Computed values

HSE predicts that substitutional boron on the aluminum site complexed with substitutional zirconium on the aluminum site in wurtzite aluminium nitride (#186) (charge -1, spin 1, about Cs symmetry, nucleus: B with 3 N at 1.45 to 1.54 Å, part of the defect, 2.98 Å from the atom with the most spin) (remark: sensitive to the k-mesh; in a test radical the isotropic part was over 25% off the all-electron value) has a smallest-magnitude ¹¹B A-tensor principal component of 20.8 MHz, a ¹¹B principal hyperfine component A2 (intermediate in magnitude) of 20.8 MHz, a ¹¹B hyperfine tensor eigenvalue of largest magnitude of 25.4 MHz and a core polarisation term of the ¹¹B isotropic HFCC of -0.58 MHz. HSE predicts that substitutional manganese on the boron site in zinc-blende boron nitride (charge +1, spin 1/2, about D2d symmetry, nucleus: B with 4 N at 1.55 to 1.57 Å, 4.44 Å from the atom with the most spin, mean of 4 alike) (remark: in a test radical the isotropic part was over 25% off the all-electron value) has a smallest-magnitude ¹¹B A-tensor principal component of 0.02 MHz, a ¹¹B principal hyperfine component A2 (intermediate in magnitude) of 0.12 MHz, a ¹¹B hyperfine tensor eigenvalue of largest magnitude of 0.91 MHz and a core polarisation term of the ¹¹B isotropic HFCC of -0.01 MHz. HSE gives substitutional boron on the silicon site complexed with substitutional phosphorus on the silicon site in disilicon dinitride oxide (#36) (charge +1, spin 1/2, about C1 symmetry, nucleus: B with 1 O at 1.43 Å and 3 N at 1.54 to 1.66 Å, part of the defect, 1.66 Å from the atom with the most spin) (remark: not fully relaxed; in a test radical the isotropic part was over 25% off the all-electron value) a smallest-magnitude ¹¹B A-tensor principal component of -11.9 MHz, a ¹¹B principal hyperfine component A2 (intermediate in magnitude) of -17.3 MHz, a ¹¹B hyperfine tensor eigenvalue of largest magnitude of -18.6 MHz and a core polarisation term of the ¹¹B isotropic HFCC of 1.79 MHz.